formula & space group & system & functional & remark & surface energy [J/m^2] \\
\hline
(001)-oriented In₂PAs surface & P2₁3, cubic & slab thickness = 7.4 Å & PET-OMat-S (machine-learned potential) & doubtful: the cells may differ in a second way, such as a distortion that only some of them made, so their differences needn't come from the stated change & 0.20 \\
NaFeO₂ (sodium ferrite) & R3̄m, rhombohedral & (112̄0) slab, slab thickness = 8.6 Å & RPBE & doubtful: it includes the strain energy of another functional's geometry & 0.59 \\